DFT results

1. AsOF (P21/c, no. 14): DFT (LDA) (remark: doubtful: it includes the strain energy of another functional's geometry) ΔE (vs. P21 phase) -13.69 meV per atom